First-principles data

| Compound | Space group | System | Method | Work function [eV] |
|---|---|---|---|---|
| hexagonal ThCd₂ | P6/mmm | (11-20) surface plane, slab thickness = 5.0 Å | HSE06 hybrid DFT | 3.87 |
| monoclinic Sr₃Cu₄Al₂ | C2/m | (110) surface plane, slab thickness = 16.0 Å | optB88-vdW | 2.32 |